Simulation summary

## aqueous reaction of water with SiF3-N(SiH3)2 (a model cluster for silicon nitride) that breaks the Si–N bond with the help of H2PO4⁻, 3 additional explicit water molecules, 1 M etchant, associative mechanism
ωB97M-V/C-PCM//B3LYP-D4 results
remark: this method missed its lab check
Gibbs energy of the reactant complex relative to the separated reactants (25 °C): 32.1 kJ/mol
Gibbs energy of the first transition state relative to the separated reactants (Si-O forms and H transfer, 25 °C): 39.1 kJ/mol
Gibbs energy of the first intermediate relative to the separated reactants (adduct, 25 °C): -21.5 kJ/mol
Gibbs energy of the second transition state relative to the separated reactants (Si-O forms, 25 °C): 1.6 kJ/mol
Gibbs energy of the second intermediate relative to the separated reactants (adduct, 25 °C): -14.8 kJ/mol
Gibbs energy of the third transition state relative to the separated reactants (Si-O breaks and H transfer, 25 °C): 16.9 kJ/mol